First-principles data

When a parallel bilayer of MoSi2N4 midway between AbBcBbA BcCaCcB and AbBcBbA CaAbAaC stacking (registry given bottom first, anions in caps, symmetric dual-gate FET doping, electronic T = 300 K, frozen ions) is calculated with rev-vdW-DF2 (remark: not checked against measurements), the electronic free energy relative to AbBcBbA BcCaCcB stacking with 3×10¹³ electrons per cm² is 11.40 meV per unit cell.